r2SCAN predicts that BaAg(SeO3)2 (C2/c) has an electrons per atom (filled shells, Ag 4d) of 9.4, a band centre from the valence band top (filled shells, Ag 4d) of -3.41 eV, an electrons per atom (filled shells, Ba 5p) of 6.0, a band centre from the valence band top (filled shells, Ba 5p) of -10.89 eV, an electrons per atom (filled shells, Se 4p) of 2.1 and a band centre from the valence band top (filled shells, Se 4p) of -5.23 eV.
r2SCAN gives KBiMgF6 (P-31c) an electrons per atom (filled shells, F 2p) of 5.7 and a band centre from the valence band top (filled shells, F 2p) of -2.50 eV.
r2SCAN+U predicts that Mg14CrVO16 (Pmmm) has an electrons per atom (filled shells, Cr 3d) of 4.5, a band centre from the valence band top (filled shells, Cr 3d) of -2.98 eV, an electrons per atom (filled shells, V 3d) of 3.6, a band centre from the valence band top (filled shells, V 3d) of -1.95 eV, an electrons per atom (filled shells, O 2p) of 5.5 and a band centre from the valence band top (filled shells, O 2p) of -6.08 eV.
r2SCAN+rVV10 gives V4S9Br4 (P4/nmm) an electrons per atom (filled shells, V 3d) of 3.8, a band centre from the valence band top (filled shells, V 3d) of -1.90 eV, an electrons per atom (filled shells, S 3p) of 4.2, a band centre from the valence band top (filled shells, S 3p) of -3.68 eV, an electrons per atom (filled shells, Br 4p) of 5.4 and a band centre from the valence band top (filled shells, Br 4p) of -2.56 eV.
r2SCAN predicts that Ag(OH)F (P212121) has an electrons per atom (filled shells, Ag 4d) of 9.4, a band centre from the valence band top (filled shells, Ag 4d) of -2.96 eV, an electrons per atom (filled shells, O 2p) of 5.0, a band centre from the valence band top (filled shells, O 2p) of -4.46 eV, an electrons per atom (filled shells, H 1s) of 0.3 and a band centre from the valence band top (filled shells, H 1s) of -6.88 eV.
r2SCAN predicts that Ca3Pd7Si4 (C2/m) has an electrons per atom (filled shells, Pd 4d) of 9.4, a band centre from the Fermi level (filled shells, Pd 4d) of -3.60 eV, an electrons per atom (filled shells, Si 3p) of 3.1 and a band centre from the Fermi level (filled shells, Si 3p) of -3.41 eV.
r2SCAN gives CrNi4Cu (P4/mmm) an electrons per atom (filled shells, Cr 3d) of 5.1, a band centre from the Fermi level (filled shells, Cr 3d) of -2.31 eV, an electrons per atom (filled shells, Ni 3d) of 8.8, a band centre from the Fermi level (filled shells, Ni 3d) of -2.00 eV, an electrons per atom (filled shells, Cu 3d) of 9.7 and a band centre from the Fermi level (filled shells, Cu 3d) of -2.97 eV.
r2SCAN predicts that TiRh5As (P4/mmm) has an electrons per atom (filled shells, As 4p) of 3.4 and a band centre from the Fermi level (filled shells, As 4p) of -4.96 eV.
r2SCAN+U+rVV10 gives Cs2CdMnCl6 (Fm-3m) an electrons per atom (filled shells, Cl 3p) of 5.7 and a band centre from the valence band top (filled shells, Cl 3p) of -2.13 eV.
r2SCAN+rVV10 gives FeNbSe3 (P2_1/m) an electrons per atom (filled shells, Fe 3d) of 6.5, a band centre from the Fermi level (filled shells, Fe 3d) of -3.07 eV, an electrons per atom (filled shells, Nb 4d) of 4.1, a band centre from the Fermi level (filled shells, Nb 4d) of -3.02 eV, an electrons per atom (filled shells, Se 4p) of 4.4 and a band centre from the Fermi level (filled shells, Se 4p) of -3.22 eV.
r2SCAN gives Y3Rh4Zn (R-3m) an electrons per atom (filled shells, Y 4d) of 2.1, a band centre from the Fermi level (filled shells, Y 4d) of -2.67 eV, an electrons per atom (filled shells, Rh 4d) of 8.5, a band centre from the Fermi level (filled shells, Rh 4d) of -2.37 eV, an electrons per atom (filled shells, Zn 3d) of 10 and a band centre from the Fermi level (filled shells, Zn 3d) of -7.02 eV.
r2SCAN gives Sc2WIr5B2 (P4/mbm) an electrons per atom (filled shells, Sc 3d) of 1.8, a band centre from the Fermi level (filled shells, Sc 3d) of -3.34 eV, an electrons per atom (filled shells, W 5d) of 4.8, a band centre from the Fermi level (filled shells, W 5d) of -3.97 eV, an electrons per atom (filled shells, Ir 5d) of 7.9 and a band centre from the Fermi level (filled shells, Ir 5d) of -3.94 eV.
r2SCAN+rVV10 predicts that C28H34N8O8S2 (P-1) has an electrons per atom (filled shells, C 2p) of 2.7, a band centre from the valence band top (filled shells, C 2p) of -4.92 eV, an electrons per atom (filled shells, H 1s) of 0.6, a band centre from the valence band top (filled shells, H 1s) of -6.44 eV, an electrons per atom (filled shells, O 2p) of 4.7 and a band centre from the valence band top (filled shells, O 2p) of -3.76 eV.
r2SCAN predicts that LiLaMg2Ge2 (P-3m1) has an electrons per atom (filled shells, Ge 4p) of 3.9 and a band centre from the Fermi level (filled shells, Ge 4p) of -2.20 eV.
r2SCAN predicts that LaPd6In (P4/mmm) has an electrons per atom (filled shells, La 5d) of 2.2, a band centre from the Fermi level (filled shells, La 5d) of -2.69 eV, an electrons per atom (filled shells, La 4f) of 0.3, a band centre from the Fermi level (filled shells, La 4f) of -2.19 eV, an electrons per atom (filled shells, Pd 4d) of 9.3 and a band centre from the Fermi level (filled shells, Pd 4d) of -2.41 eV.
r2SCAN predicts that TlIr(SO4)2 (P-3) has an electrons per atom (filled shells, S 3p) of 1.2, a band centre from the valence band top (filled shells, S 3p) of -8.01 eV, an electrons per atom (filled shells, O 2p) of 4.8 and a band centre from the valence band top (filled shells, O 2p) of -4.87 eV.